DFT results

- decomposition of surface-bound (CH3)2NNH2 to surface-bound CH3N(CH2)NH2 and H on Mo(110) with 8.0 coadsorbed Cl atoms per nm², periodic surface cell of 1.12 square nanometres: rev-vdW-DF2 (remark: this method missed its lab check on clean surfaces' barriers; the barrier may be too high, as the path starts above the reactants' lowest state) energy of the activated complex relative to the reactant in the gas phase 0.56 eV, E$_{TS}$(covered) − E$_{TS}$(clean), both relative to the gas phase 1.85 eV
- splitting of surface-bound N$_2$H$_4$ into 2 surface-bound NH$_2$ fragments on the (10$\bar{1}$5) face of ruthenium already carrying 8.9 NH per square nanometer, 1.35 nm² cell: RPBE//rev-vdW-DF2 (remark: the layer rearranges into a higher form than its reference, and a lower one may exist; any barrier to entering the layer is left out) energy of the activated complex relative to the reactant in the gas phase 0.98 eV